Calculated properties

Task: estimate the r²SCAN result for orthorhombic tricopper silicide (Cu<sub>3</sub>Si) [Imm2].
Answer: CIE 1976 lightness 83, CIELAB red-green coordinate a* -1, CIE b* 1 and CIELAB chroma C* 2

Q: What does r²SCAN give for tetragonal Sr<sub>2</sub>AgSn<sub>8</sub> [P4/mmm]?
A: The CIE 1976 lightness is 91, the CIELAB red-green coordinate a* is 0.00, the CIE b* is 4 and the CIELAB chroma C* is 4.

Task: estimate the r²SCAN result for tetragonal Ca<sub>2</sub>Ir<sub>4</sub>Ge<sub>3</sub>Si [P-4m2].
Answer: CIE 1976 lightness 78, CIELAB red-green coordinate a* 2, CIE b* 3 and CIELAB chroma C* 4

Task: estimate the r²SCAN result for monoclinic Ca<sub>2</sub>CuGa<sub>2</sub> [C2/m].
Answer: CIE 1976 lightness 80, CIELAB red-green coordinate a* 1, CIE b* 3 and CIELAB chroma C* 3

Task: estimate the r²SCAN result for orthorhombic PtInAl [Pnma].
Answer: CIE 1976 lightness 81, CIELAB red-green coordinate a* 0.00, CIE b* 2 and CIELAB chroma C* 2

Task: estimate the r²SCAN result for orthorhombic Ta<sub>4</sub>Nb<sub>3</sub>Au [Pmmm].
Answer: CIE 1976 lightness 81, CIELAB red-green coordinate a* 2, CIE b* 6 and CIELAB chroma C* 7

Q: What does r²SCAN give for hexagonal TiCrAs [P-62m]?
A: The CIE 1976 lightness is 78, the CIELAB red-green coordinate a* is 1, the CIE b* is 1 and the CIELAB chroma C* is 2.

Task: estimate the r²SCAN result for tetragonal ZrTaFe<sub>2</sub> [P4/mmm].
Answer: CIE 1976 lightness 78, CIELAB red-green coordinate a* 2, CIE b* 1 and CIELAB chroma C* 2

Q: What does r²SCAN give for tetragonal PdPt<sub>9</sub>Zn<sub>2</sub> [P4/mmm]?
A: The CIE 1976 lightness is 88, the CIELAB red-green coordinate a* is -1, the CIE b* is 7 and the CIELAB chroma C* is 7.

Task: estimate the r²SCAN result for monoclinic CaPd<sub>3</sub>Sb<sub>2</sub> [C2/m].
Answer: CIE 1976 lightness 73, CIELAB red-green coordinate a* 5, CIE b* 7 and CIELAB chroma C* 9

Task: estimate the r²SCAN result for tetragonal Ca<sub>3</sub>LaZn<sub>4</sub> [P4/mmm].
Answer: CIE 1976 lightness 84, CIELAB red-green coordinate a* -8, CIE b* 6 and CIELAB chroma C* 10

Q: What does r²SCAN give for orthorhombic V<sub>6</sub>W<sub>5</sub>Mo [Immm]?
A: The CIE 1976 lightness is 80, the CIELAB red-green coordinate a* is 0.00, the CIE b* is 1 and the CIELAB chroma C* is 1.

Q: What does r²SCAN give for Pt2InGa [P21/m]?
A: The CIE 1976 lightness is 77, the CIELAB red-green coordinate a* is 2, the CIE b* is 1 and the CIELAB chroma C* is 2.

Q: What does r²SCAN give for tetragonal Y<sub>2</sub>HfRh<sub>5</sub>Ga<sub>2</sub> [P4/mbm]?
A: The CIE 1976 lightness is 75, the CIELAB red-green coordinate a* is 2, the CIE b* is 13 and the CIELAB chroma C* is 13.

Q: What does r²SCAN give for hexagonal YMg<sub>7</sub> [P-6m2]?
A: The CIE 1976 lightness is 91, the CIELAB red-green coordinate a* is 0.00, the CIE b* is 7 and the CIELAB chroma C* is 7.

Q: What does r²SCAN give for cubic Ba<sub>3</sub>Ir<sub>4</sub>Ga<sub>4</sub> [I-43m]?
A: The CIE 1976 lightness is 74, the CIELAB red-green coordinate a* is 1, the CIE b* is 18 and the CIELAB chroma C* is 18.

Task: estimate the r²SCAN result for orthorhombic Y<sub>2</sub>Pt<sub>3</sub>Si<sub>2</sub> [Pbam].
Answer: CIE 1976 lightness 75, CIELAB red-green coordinate a* 0.00, CIE b* 3 and CIELAB chroma C* 3

Task: estimate the r²SCAN result for tetragonal Y<sub>3</sub>Zn<sub>2</sub>Al [P4/mmm].
Answer: CIE 1976 lightness 78, CIELAB red-green coordinate a* 1, CIE b* 1 and CIELAB chroma C* 2

Task: estimate the r²SCAN result for tetragonal Sr<sub>2</sub>NiGa<sub>3</sub>Ge<sub>4</sub> [P-4m2].
Answer: CIE 1976 lightness 77, CIELAB red-green coordinate a* 4, CIE b* 4 and CIELAB chroma C* 6

Task: estimate the r²SCAN result for orthorhombic TiW<sub>5</sub> [Cmmm].
Answer: CIE 1976 lightness 79, CIELAB red-green coordinate a* 2, CIE b* 3 and CIELAB chroma C* 3

Q: What does r²SCAN give for rhombohedral Au<sub>2</sub>AlSn [R-3m]?
A: The CIE 1976 lightness is 89, the CIELAB red-green coordinate a* is -1, the CIE b* is 5 and the CIELAB chroma C* is 5.

Q: What does r²SCAN give for monoclinic La<sub>8</sub>Co<sub>2</sub>Ru [C2/m]?
A: The CIE 1976 lightness is 81, the CIELAB red-green coordinate a* is 0.00, the CIE b* is 2 and the CIELAB chroma C* is 2.

Q: What does r²SCAN give for tetragonal Sc<sub>2</sub>MnInC [P4/mmm]?
A: The CIE 1976 lightness is 74, the CIELAB red-green coordinate a* is 2, the CIE b* is 2 and the CIELAB chroma C* is 3.

Q: What does r²SCAN give for La2Pd4Al5 [Fmmm]?
A: The CIE 1976 lightness is 76, the CIELAB red-green coordinate a* is 0.00, the CIE b* is 5 and the CIELAB chroma C* is 5.

Q: What does r2SCAN+rVV10 give for cubic PmPo [Fm-3m]?
A: The CIE 1976 lightness is 48, the CIELAB red-green coordinate a* is 19, the CIE b* is -9 and the CIELAB chroma C* is 21.

Q: What does r²SCAN give for monoclinic LaHfNbN<sub>3</sub> [P2<sub>1</sub>/m]?
A: The CIE 1976 lightness is 65, the CIELAB red-green coordinate a* is 2, the CIE b* is -2 and the CIELAB chroma C* is 3.

Task: estimate the r²SCAN result for orthorhombic SmRu<sub>2</sub>B<sub>2</sub> [Fddd].
Answer: CIE 1976 lightness 77, CIELAB red-green coordinate a* 0.00, CIE b* 5 and CIELAB chroma C* 5

Q: What does r²SCAN give for tetragonal ScMgRu<sub>4</sub>Ga<sub>2</sub> [P4/mmm]?
A: The CIE 1976 lightness is 68, the CIELAB red-green coordinate a* is 5, the CIE b* is -4 and the CIELAB chroma C* is 6.

Task: estimate the r²SCAN result for tetragonal W<sub>4</sub>Mo<sub>5</sub> [I4/mmm].
Answer: CIE 1976 lightness 80, CIELAB red-green coordinate a* 1, CIE b* 1 and CIELAB chroma C* 1

Task: estimate the r²SCAN result for tetragonal Y<sub>2</sub>Rh<sub>3</sub>PtGa<sub>4</sub> [P-4m2].
Answer: CIE 1976 lightness 77, CIELAB red-green coordinate a* 1, CIE b* -2 and CIELAB chroma C* 2

Task: estimate the r2SCAN+rVV10 result for monoclinic Y<sub>3</sub>GeTe<sub>2</sub> [C2/c].
Answer: CIE 1976 lightness 65, CIELAB red-green coordinate a* -2, CIE b* -1 and CIELAB chroma C* 2

Q: What does r²SCAN give for rhombohedral Ba<sub>3</sub>Pt<sub>7</sub>Al<sub>2</sub> [R-3m]?
A: The CIE 1976 lightness is 79, the CIELAB red-green coordinate a* is 0.00, the CIE b* is 4 and the CIELAB chroma C* is 4.